scalar-relativistic Hartree-Fock gives an isolated pair of neutral Si and Se atoms (lowest electronic state found, head-on collision, by centre-of-mass energy) (remark: not checked against measurements) an apsis of the collision at 1 eV of 1.643 Å, an apsis of the collision at 3 eV of 1.582 Å, an apsis of the collision at 10 eV of 1.445 Å, an apsis of the collision at 30 eV of 1.245 Å, an apsis of the collision at 100 eV of 0.957 Å and an apsis of the collision at 300 eV of 0.713 Å. ωB97M-V without VV10//ωB97X-D3(BJ) gives gaseous HfCl3(OSiH3) (name: trichloro(siloxo)hafnium) (remark: not checked against measurements) an α_iso (static, electronic) of 16.3 Å³. rev-vdW-DF2 predicts that the reaction Ru(cymene)* → Ru* + cymene* on Ru(0001) (cymene: p-cymene) (remark: the saddle has no imaginary mode on a rigid slab) has a breaking Ru-C bond distance at the TS of 2.41 Å, a net atomic Bader charges summed over the adsorbate in the transition state of -0.40 e and a zero-point energy correction to the forward activation energy of -0.16 eV. r²SCAN with semicore states predicts that a Zn atom (bonded to 4 O at 1.87 to 2.02 Å) in amorphous InGaZnO4 of low density (5.53 g/cm³) (defect-free, quenched sample 1) (remark: such values missed their lab check; a learned potential made the glass) has a nuclear quadrupole coupling constant C_Q of ⁶⁷Zn of -19.6 MHz.